Calculated properties

Calculations on an O atom (bonded to 2 Ga and 2 Zn; 3.21 Å from the defect) at an O vacancy holding one H (charge +1; as H on metal; the missing O was bonded to 2 In and 2 Zn; nearest metals Zn at 1.8 Å, Zn at 1.8 Å, In at 2.6 Å, In at 2.7 Å and Ga at 2.8 Å) in a-InGaZnO$_{4}$ (cooling rate 270 K/ps) with DFT-r2SCAN (remark: such values missed their lab check; a learned potential made the glass) yield a ¹⁷O quadrupolar coupling constant C_Q of -2.28 MHz and an electric field gradient asymmetry parameter of 0.46.